First-principles data

Ce(NO₃)(H₂O)₈³⁺ (aq), tricapped trigonal prismatic, singlet, ligand bound by 1 O; ligand, in any protonation state: nitrate / B3LYP-D4/C-PCM with no outer waters / bond length from Ce to the ligand's O 2.364 Å / shortest bond length from Ce to water 2.420 Å / longest bond length from Ce to water 2.485 Å